First-principles data

At the LAK on r²SCAN geometries level, an In atom (bonded to 6 O; 3.29 Å from the defect) at interstitial H (charge -1; as a hydroxyl; nearest metals In at 2.4 Å, In at 2.7 Å, In at 2.7 Å, In at 3.0 Å and Ga at 3.2 Å) in In-Ga-Zn oxide (amorphous, 3:1:1 metal atomic ratio) (remark: such values missed their lab check, which had only other elements; a learned potential made the glass; the structure isn't a minimum in HSE06; it may ionize in a larger cell; metals trap two of the electrons, and in HSE06 such forms are almost never as stable as charge +1) shows a quadrupole coupling constant C_Q of ¹¹⁵In of -263 MHz.
At the HISS level, the point defect Mn(Zr) in monoclinic ZrO₂ (No. 14) (total spin moment of 1 μB in the +2 charge state and 2 μB in the +1 charge state) (remark: the spin is unsure; may be a broken-symmetry spin state; such values missed their lab check) shows an E(q = +2, Req of q = +1) − E(q = +2, Req of q = +2) of 1.29 eV, a SHR in charge state +2, from the geometry of charge state +1 of 32, an effective phonon energy ħΩ in charge state +2, along the +2/+1 configuration coordinate of 36 meV, an E(q = +1, Req of q = +2) − E(q = +1, Req of q = +1) of 1.37 eV, a SHR in charge state +1, from the geometry of charge state +2 of 31 and an effective phonon energy ħΩ in charge state +1, along the +2/+1 configuration coordinate of 39 meV.
According to G0W0@ωB97X-D3(BJ)//ωB97X-D3(BJ), gaseous GaH2(NEtMe) (name: (ethylmethylamido)dihydridogallium) has an EB of occupied level 1 (numbered from the HOMO, degenerate levels grouped) of 8.5 eV.
According to harmonic transition-state theory on r²SCAN+rVV10//rev-vdW-DF2, the reaction Ni(iPr-dad)2* → Ni(CH3CH(CH3)NCHCHNC(CH3)CH3)(iPr-dad)* + H* on Ni/Si-terminated NiSi(111) precovered with 0.6 iPr-dad per nm² (1.54 nm² cell, iPr-dad: 1,4-diisopropyl-1,4-diazabutadiene) (remark: the same calculation in rev-vdW-DF2 missed its lab check on clean surfaces' barriers; any barrier to entering the layer is left out; may be too fast, as any rise to the separated fragments isn't counted) has a decadic logarithm of the reactive sticking coefficient at 300 °C in the absence of blocking by the layer of -1.2.
At the r²SCAN + transition-state theory with a kT/h prefactor level, an O vacancy near the interface of amorphous SiO2 on rutile SnO2(101) (1.9 Å into the rutile SnO2 from interface 1, total charge 0, reaction: the O vacancy + H2 → 2 H on its cations) (remark: one path at one site in one model; the H2 is bound to the site; not checked against measurements) shows a log10(k_rev/s⁻¹) with zero-point energy correction at 125 °C of -5.8 and a log10(k_rev/s⁻¹) with zero-point energy correction at 400 °C of 2.1.
According to ωB97M-V/C-PCM//B3LYP-D4, the aqueous oxidation of the Si-C bond of Si(OH)2F-CH3 (a cluster model of a low-k organosilicate) by HO2⁻ (3 further explicit waters, etchant at 1 mol/L, multistep oxidation) (remark: this method missed its lab check; probably too high, as this functional overestimates saddles with a long O-O bond) has a G(TS2) − G(separated reactants), C–O forming, Si–C breaking, O–O breaking, H transfer, 25 °C of 109.1 kJ/mol.
According to DD-r²SCAN, the point defect Sc(Zn) in cubic ZnTe (total spin moment of 0 μB in the +1 charge state and 1 μB in the 0 charge state) (remark: such values missed their lab check) has an E(q = +1, Req of q = 0) − E(q = +1, Req of q = +1) of 0.18 eV, a SHR in charge state +1, from the geometry of charge state 0 of 10, an effective phonon energy ħΩ in charge state +1, along the +1/0 configuration coordinate of 16 meV, an E(q = 0, Req of q = +1) − E(q = 0, Req of q = 0) of 0.18 eV, a SHR in charge state 0, from the geometry of charge state +1 of 10 and an effective phonon energy ħΩ in charge state 0, along the +1/0 configuration coordinate of 16 meV.
At the DD-PBE0 on HSE06 geometries level, Hf on Al's site next to a vacancy of N in wurtzite AlN (P63mc) (charge +1, spin 1/2, about Cs symmetry, nucleus: Al with 3 N at 1.88 to 1.91 Å, 3.01 Å from the atom with the most spin, mean of 2 alike) shows a ²⁷Al quadrupolar coupling constant of 7.63 MHz and a N↑ − N↓ in the atom's Voronoi cell of 0.151 electrons.
At the DD-PBE0 on HSE06 geometries level, the Zn(Al)-Cl(O) associate in alpha-Al₂O₃ (charge +1, spin 1/2, about C1 symmetry, nucleus: O with 3 Al at 1.87 to 2.03 Å, with the most spin) shows an isotropic hyperfine interaction with the oxygen-17 nucleus of -59.1 MHz, an axial component of the ¹⁷O hyperfine tensor, (A∥ − A_iso)/2 of -122 MHz, an oxygen-17 quadrupole coupling constant (QCC) of -12.9 MHz and a N↑ − N↓ in the atom's Voronoi cell of 0.783 electrons.
According to HSE06 on r²SCAN geometries, an In atom (neighbours O at 2.09, 2.11, 2.16, 2.20 and 2.25 Å; nearest metal In at 3.20 Å; 3.62 Å from the defect) at an O vacancy with one H 3.6 Å away (charge 0; as H on metal; the missing O was bonded to 3 In; the metals nearest to the vacant site are In at 2.0 Å, In at 2.0 Å, In at 2.7 Å, In at 3.4 Å and In at 3.5 Å) in In-Zn-O in the amorphous phase (In:Zn at. ratio 2:1) (remark: not checked against measurements; a learned potential made the glass; it may ionize in a larger cell; this method's Ga and In couplings were 30 to 70% too small in two measured radicals; the isotropic part lacks core polarization; this form is never the stable one in HSE06) has an A_iso(¹¹⁵In) of 52.3 MHz, a ¹¹⁵In A-tensor principal value (smallest by absolute value) of 50.5 MHz, a ¹¹⁵In hyperfine coupling tensor principal component (intermediate in magnitude) of 50.8 MHz and a ¹¹⁵In HFCC (largest-magnitude principal component) of 55.7 MHz.
According to HSE06 on r²SCAN+rVV10 geometries, Ti-doped polar orthorhombic HfO₂ (Pca2₁) with Ti on 12.5% of cation sites (film orientation (001), +2% biaxial strain, single quasi-random Hf₂₈Ti₄O₆₄ supercell, lowest unconstrained path located for switching 32 formula units) has a theoretical electronic band gap (at the transition state) of 4.67 eV.
According to HSE06, Ru on Ge's site in rutile GeO2 (P42/mnm) (net spin 2 μB at charge 0 and 1 μB at charge -1) has a (0/−1) CTL above the VBM of 2.91 eV and a (0/−1) CTL below the CBM of 0.87 eV.
At the r²SCAN ΔSCF on r²SCAN+rVV10 geometries level, a C atom (in C4H10N; bonded to N and 3 C) of the adsorbed product of the step SiH2(NHtBu)2 → SiH2(NHtBu)* + NHtBu* on clean TiN(100) (θ = 0.86 nm⁻²) (remark: not checked against measurements; the program warned about the relaxation's electronic state; the product may have lower forms) shows an initial-state part of the C 1s shift (relative to C bonded to N and 3 C in gaseous SiH2(NHtBu)2, after adding the adsorbate-free surface's work function) of -0.02 eV.
According to r2SCAN, an O atom (bonded to 2 In and 1 Ga; 3.45 Å from the defect) at interstitial H (charge +1; as a hydroxyl; nearest metals In at 2.3 Å, Ga at 2.4 Å, Ga at 2.7 Å, In at 3.0 Å and In at 3.2 Å) in amorphous In-Ga oxide (In:Ga = 2:1) (remark: not checked against measurements; a learned potential made the glass; without the cell's charged background, about 0.2 eV higher per unit of positive charge; with the core hole its sign may differ) has an O 1s binding energy shift without final-state effects, relative to the O average in the defect-free film of 0.01 eV and an O 1s binding energy shift without final-state effects, relative to the same atom in the absence of the defect of 0.16 eV.
According to r²SCAN+rVV10, Cl-passivated Ge(100)-(2×1), one Cl per dimer atom, with 0.8 O per nm² adsorbed (1.28 nm² supercell) (remark: a rebuilt layer, which a real surface needn't reach; from a provisional projection) has an average back-bond ICOHP to Ge before surface modification (bonds that stay intact, surface Ge that receives 1 added O) of -5.19 eV and a final-state average ICOHP of the unbroken back bonds to Ge of surface Ge atoms having 1 added O neighbors of -5.29 eV.
At the r2SCAN level, interstitial O near the Si₂N₂O/Si(001) interface (d = 4.4 Å from interface 1 into the a-Si₂N₂O, q = 0: bonded to 2 Si, q = -2: bonded to 3 Si, Fermi level at the valence-band maximum of Si, relative to O₂ molecules) (remark: one site in one model; includes a wider rearrangement of the stack; not checked against measurements) shows an E^f (q = 0) of -1.91 eV.